Task: estimate the HSE06 ΔSCF on r2SCAN+rVV10 geometries result for an O atom (in ClMoO2; bonded to Mo; accepting an H bond from O) of the adsorbed product of the step O-H* + MoO2Cl2 → O-MoO2Cl* + HCl on hydroxylated anatase TiO2(001), with 4.7 terminal OH per nm² (coverage 0.78 per nm²) (remark: its lab check passed, but had no case like this; the real surface's full reconstruction is left out; the product may have lower forms).
Answer: O 1s CLS relative to the substrate component 1.12 eV

Task: estimate the r²SCAN result for Mg on In's site next to P on In's site in zinc-blende InP [F-43m] (charge +1, Cs symmetry, local vibrational mode: the 7th highest of 12 found about its light atoms, mostly of atoms other than the defect's P and Mg, in a phonon gap) (remark: further local modes may be missing).
Answer: max. E_kin(atom)/E_kin(mode) among the 3 P atoms at 2.27 Å from the defect P 0.33, 2nd largest fractional contribution to the kinetic energy of the mode among the 3 phosphorus atoms 2.27 Å from the defect's phosphorus atom 0.28, weight in the mode's kinetic energy distribution (KED) of a single P at 2.27 Å from the defect P, 3rd highest of 3 such atoms 0.25 and fractional contribution to the mode kinetic energy from one P neighbor 2.23 Å from the defect's P 0.04

Q: What does r2SCAN+rVV10 give for the band of the Si-N stretch of NH2 bonded to Si (one mode per cell) at the reacting site before the step N-MoCl4* + NH3 → N-MoCl3(NH2)* + HCl (earlier: MoCl5 binds at N-H and loses Cl as HCl; one surface proton had also moved) on β-Si3N4(0001) with 6.0 NH2 and 6.0 NH per nm² (1.5 nm² cell) (remark: such values missed their lab check in r2SCAN+rVV10)?
A: The wave number (harmonic) is 901 1/cm and the ω_harm (D in place of H) is 860 1/cm.

Q: What does HSE give for a complex of Sc on the Mg site and a vacancy on the Mg sublattice (Sc(Mg)–V(Mg)) in MgO (magnesium monoxide) [Fm3̄m, cubic] (charge +2, spin 3/2, about C2v symmetry, nucleus: O with 5 Mg at 2.13 to 2.23 Å, with the most spin, mean of 2 alike)?
A: The ¹⁷O principal hyperfine coupling constant (smallest in magnitude) is 21.8 MHz, the ¹⁷O A-tensor eigenvalue of intermediate magnitude is 22.6 MHz, the ¹⁷O A-tensor eigenvalue of largest magnitude is -89.4 MHz and the core-polarization contribution to the ¹⁷O isotropic hyperfine coupling constant is 31.6 MHz.

Task: estimate the RPBE result for Ni [Fm-3m] (in shear on (110) along [001], other stresses relaxed) (remark: not checked against measurements; in PBEsol an instability sets in before the peak).
Answer: engineering shear strain γm corresponding to the stress maximum 29.4 %

Q: What does r2SCAN on r2SCAN+rVV10 geometries give for a surface Pt atom (bonded to 9 Pt, and to O of the adsorbate; level with the adsorbate-free surface's top heavy atom) beside intact adsorbed hexafluoroacetylacetone (enol) on clean Pt(111) (coverage 0.94 per nm²)?
A: The Q_Bader of Pt (ground state) is 0.18 e and the Pt Bader charge (core-hole state, incl. hole charge) is 0.19 e.

Task: estimate the HSE result for an O vacancy near the interface of orthorhombic HfO2(100) on amorphous Al2O3 (5.9 Å into the orthorhombic HfO2 from interface 1, at a site bonded to 3 Hf) (remark: one site in one model).
Answer: M_tot (spin) for charge state 0 0.00 Bohr magnetons and shortest Hf···Hf separation across the vacancy, charge state 0 3.41 Å

Task: estimate the optB86b-vdW on r2SCAN geometries result for vacancy-mediated migration of Ga in TiSi₂ (titanium disilicide) [Cmcm, orthorhombic] (on Si's site, paired with a vacancy of Si, axes a < c < b, rich limits set by the pure elements or spontaneous vacancies, ignoring other compounds) (remark: the same calculation in r2SCAN missed its lab check; diffusion in real samples may be far faster).
Answer: activation energy of diffusion with equilibrium vacancies, Ti-rich 0.72 eV and activation energy of diffusion with equilibrium vacancies, Si-rich 1.57 eV

Q: What does RPBE//rev-vdW-DF2 give for the reaction Ru(Me-amd)2(CO)2(g) + 17/2 O2(g) → Ru(s) + 6 CO2(g) + 4 HCN(g) + 7 H2O(g) (Me-amd: N,N'-dimethylacetamidinate) (remark: this method missed its lab check, putting depositions too far uphill)?
A: The ΔE_rxn (electronic) is -30.46 eV, the reaction free energy ΔG(T = 200 °C, pi = 1 bar for each gas) is -35.73 eV, the reaction free energy ΔG(T = 300 °C, pi = 1 bar for each gas) is -36.77 eV and the reaction free energy ΔG(T = 400 °C, pi = 1 bar for each gas) is -37.80 eV.

Q: What does RPBE//rev-vdW-DF2 give for the reaction SiH4* → SiH3* + H* on Si-terminated tetragonal WSi2(112) precovered with 6.4 Br per nm² (1.24 nm² cell) (remark: the layer has a lower arrangement that the search missed; the surface itself rearranges)?
A: The transition-state energy relative to the gas-phase reactant is 1.58 eV.

Q: What does rev-vdW-DF2 give for subsurface interstitial N under the Mo/Si-terminated tetragonal MoSi2(110) surface (1.9 N atoms/nm², most stable site 2.15 to 4.3 Å deep)?
A: The N z-coordinate relative to the top atoms of the clean slab (positive towards vacuum) is -2.75 Å, the distance between N and the closest Si atom is 1.78 Å, the distance between N and the closest Mo atom is 1.97 Å and the N Bader charge is -1.91 e.

Q: What does ωB97M-V//ωB97X-D3(BJ) give for gaseous Cu(nacnac)(CNMe) (name: (N,N'-dimethyl-2,4-pentanediiminato)(methyl isocyanide)copper) (remark: not checked against measurements; the ion is at best metastable)?
A: The VDE of the anion is 0.54 eV.

Task: estimate the r2SCAN ΔSCF on r2SCAN+rVV10 geometries result for a B atom (bonded to 3 Cl, and to O of the surface) of intact adsorbed BCl3 on α-quartz SiO₂(101̄0) (vicinal silanol density 7.6 nm⁻²) (coverage 0.76 per nm²) (remark: not checked against measurements).
Answer: XPS chemical shift of B 1s vs. B bonded to 3 Cl in BCl₃(g) -0.99 eV, B 1s XPS shift due to initial-state effects, relative to B with 3 bonded Cl neighbors in BCl₃ vapor -0.09 eV and core-hole screening part of the B 1s CLS relative to B coordinated to 3 Cl in an isolated BCl₃ molecule -0.90 eV

Task: estimate the PBEsol ΔSCF on r2SCAN+rVV10 geometries result for an As atom (bonded to 3 H, and to Cu of the surface) of intact adsorbed AsH3 on bare Cu(100) (coverage 0.99 per nm²) (remark: its lab check passed, but had no case like this; its calibration, in a metal, may not carry over).
Answer: As 3d5/2 BE (vs. EF, one-point calibration to experiment) 42.68 eV

Q: What does ωB97M-V//ωB97X-D3(BJ) give for the gas-phase dissociative ionization e⁻ + Pd(OH)(hfac) → Pd(OH)⁺ + hfac + 2 e⁻ (hfac: hexafluoroacetylacetonato) (remark: not checked against measurements)?
A: The thermochemical threshold at 0 K is 11.79 eV.

Q: What does HSE06 ΔSCF on r2SCAN+rVV10 geometries give for a surface As atom (bonded to 3 Ga, and to Ga of the adsorbate; 0.2 Å below the adsorbate-free surface's top heavy atom; one of 2 alike) beside reacted GaEt3 (split into C4H10Ga (on As) and C2H5 (on Ga)) on clean GaAs(110) slab (coverage 0.74 per nm²) (remark: its lab check passed, but had no case like this; its calibration, in a metal, may not carry over; other products may be lower)?
A: The As 3d5/2 binding energy (referenced to the vacuum level of the adsorbate-free surface, calibrated to one measured line) is 45.72 eV.

Q: What does PBE0-D3(BJ) on r2SCAN+rVV10 geometries give for the reaction Zn-O + H2O → Zn-OH + H-O of one molecule with one Zn-O bond in ZnSnO₃ (amorphous) (at one 2.06 Å bond picked as typical, with the attacked Zn bonded to 5 O, and the leaving O to 2 Sn and 2 Zn at angles of 104°, 109° and 110° to the bond) (remark: barely checked against measurements; a learned potential made the glass; other bonds change too; probably about 0.2 eV too low, to judge by coupled cluster on molecules; the search is unsure in glasses with a metal; the highest of 2 saddles; the H passes by way of another atom; the energy may include a settling of the glass; a higher saddle may lie on the way)?
A: The TS energy (relative to the isolated molecule and bare glass) is 1.37 eV.

Q: What does optB86b-vdW on r2SCAN geometries give for Rh on N's site in Ta4N5 [I4/m] (the lowest of the inequivalent sites) (remark: not checked against measurements)?
A: The E_sol(Rh) vs. bulk Rh and N₂ is 3.36 eV.

Q: What does r2SCAN+rVV10 give for monolayer puckered SnS (free-standing) containing Si_Sn (remark: the same atoms are lower as another defect; such values missed their lab check)?
A: The (+2/+1) thermodynamic transition level above the valence band edge is -0.20 eV, the (+2/+1) thermodynamic transition level below the conduction band edge is 2.07 eV, the (+2/+1) transition level referenced to vacuum is -5.15 eV, the (+1/0) thermodynamic transition level above the valence band edge is 0.41 eV, the (+1/0) thermodynamic transition level below the conduction band edge is 1.46 eV and the (+1/0) transition level referenced to vacuum is -4.55 eV.

Task: estimate the HSE result for a complex of Zr on the Al site and a vacancy on the Al sublattice (Zr(Al)–V(Al)) in wurtzite aluminium nitride (charge +1, spin 3/2, about Cs symmetry, nucleus: N with 2 Al at 1.84 to 1.85 Å and 1 Zr at 1.96 Å, 3.27 Å from the atom with the most spin) (remark: the ground state is unsure; the sign means little, as η is near 1).
Answer: ¹⁴N NQCC -1.55 MHz and electric field gradient asymmetry parameter 0.94

Q: What does HISS give for an N dangling bond with three Ga back bonds close to the interface of HfO₂ on (0001) GaN (1.1 Å into the GaN from interface 2, the N face, (000-1), of GaN against HfO2, total charge 0, reaction: N• + H2 → N-H + H) (remark: one path at one site in one model; may include a change elsewhere in the stack; not checked against measurements)?
A: The reaction energy from isolated reactants to isolated products is -0.11 eV.

Q: What does HSE give for a vacant O site near the interface of the Hf₀.₅Zr₀.₅O₂/SiO₂ stack on the (001) face of Si (1.3 Å into the amorphous SiO2 from interface 4, the lower (001) face of Si against SiO2, at a site bonded to 2 Si) (remark: one site in one model; a metastable level; this method missed its lab check)?
A: The E − Ev of Si for the vertical +2 → +1 transition is 0.66 eV, the energy gained by relaxing the defect in charge state +1 from the geometry of charge state +2 is 0.45 eV and the ΔQ = (Σ mi ΔR_i²)^½ between charge states +2 and +1 is 3.3 amu^½ Å.

Task: estimate the PBEsol ΔSCF on r2SCAN+rVV10 geometries result for an N atom (bonded to 2 C and Si, and to Al of the surface) of intact adsorbed SiH2(NEt2)2 on amorphous Al2O3 with 7.2 OH per nm² (coverage 0.45 per nm²) (remark: not checked against measurements; one small patch, and a learned potential made the glass; the surface is metastable, as it has a lower form).
Answer: N 1s XPS binding-energy shift relative to N bonded to 2 C and Si in gaseous bis(diethylamino)silane (BDEAS) 0.82 eV

Task: estimate the ωB97X-D3(BJ) result for the gas-phase abstraction Ta(CH3)3Cl2 + SiCl3 → Ta(CH3)3Cl + SiCl4.
Answer: 298 K reaction entropy at 1 bar 8.6 J/(mol K) and zero-point energy correction to the reaction enthalpy -5.2 kJ/mol

Q: What does rev-vdW-DF2 on r2SCAN+rVV10 geometries give for the reaction Si-O + HCl → Si-Cl + H-O of one molecule with one Si-O bond in MgSiO₃ (amorphous) (at one 1.62 Å bond picked for a low product, with the attacked Si bonded to 4 O, and the leaving O to 1 Si and 2 Mg at angles of 93° and 145° to the bond) (remark: the same calculation in r2SCAN+rVV10 missed its lab check on reaction energies; a learned potential made the glass; other bonds change too; the search is unsure in glasses with a metal; the molecule splits at another bond first)?
A: The energy of reaction from the separated gas molecule and glass, negative when energetically favored is 0.46 eV.

Q: What does DFT-LDA give for rock salt Zn0.67Mg0.33O with uncompensated vacancies on 4.17% of the O sites (stress-free, one quasi-random Zn32Mg16O46 cell) (remark: not checked against measurements)?
A: The unit-cell parameter a is 4.189 Å.

Task: estimate the ωB97M-V//r2SCAN+rVV10 result for the reaction Sc(PMe3)* + PMe3(g) → Sc(PMe3)2* at a top Sc atom (originally bonded to 6 F) on six-coordinated surface site of ScF₃(100) (1.62 nm² cell) (remark: not checked against measurements; a state may be metastable).
Answer: ligand uptake energy (negative = exothermic) 0.02 eV

Q: What does r²SCAN give for an In atom (bonded to 5 O; 3.54 Å from the defect) at interstitial H (charge +1; as a hydroxyl; nearest metals In at 2.5 Å, In at 2.5 Å, In at 2.8 Å, In at 3.0 Å and In at 3.1 Å) in amorphous indium-gallium oxide (2:1 In:Ga) (remark: not checked against measurements; a learned potential made the glass; without the cell's charged background, about 0.2 eV higher per unit of positive charge; with the core hole its sign may differ)?
A: The initial-state In 1s binding energy relative to the average for indium in the defect-free film is 0.20 eV and the initial-state In 1s core-level binding energy shift relative to the same atom in the defect-free structure is 0.16 eV.

Q: What does ωB97M-V//ωB97X-D3(BJ) give for the gas-phase dissociative electron attachment e⁻ + Zr(OMe)3(OSiMe3) → Zr(OMe)2(OSiMe3)⁻ + OCH3 (remark: not checked against measurements)?
A: The thermochemical threshold at 0 K is 4.48 eV.

Task: estimate the r2SCAN with HSE06 band edges result for Au on the Ti site (Au(Ti)) in cubic strontium titanium trioxide (remark: spin-orbit coupling matters here, and is left out; less sure for a partly filled d or f shell; the host's gap is unsure).
Answer: (-1/-3) thermodynamic transition level above the valence band edge 2.53 eV and (-1/-3) thermodynamic transition level below the conduction band edge 0.80 eV

Q: What does LAK on r2SCAN geometries give for an In atom (bonded to 6 O; 3.82 Å from the defect) at an O vacancy holding two H (charge 0; as two H on metals; the missing O was bonded to 2 In and 2 Zn; nearest metals In at 2.0 Å, Zn at 2.1 Å, Zn at 2.2 Å, In at 2.9 Å and Ga at 3.1 Å) in a-In–Ga–Zn–O with cation ratio In:Ga:Zn = 1:1:4 (remark: such values missed their lab check, which had only other elements; a learned potential made the glass)?
A: The C_Q(¹¹⁵In) is -181 MHz.

Task: estimate the PBEsol ΔSCF on r2SCAN+rVV10 geometries result for a Cl atom (bonded to Cl) of intact adsorbed Cl2 on bare In0.5Ga0.5As(110) (coverage 0.69 per nm²) (remark: its lab check passed, but had no case like this; the alloy is an ordered stand-in; at best metastable, as a reacted form is lower; less sure, as electrons probably drifted into a level that the hole pulls down).
Answer: Cl 2p3/2 binding energy (referenced to the vacuum level of the adsorbate-free surface, calibrated to one measured line) 201.42 eV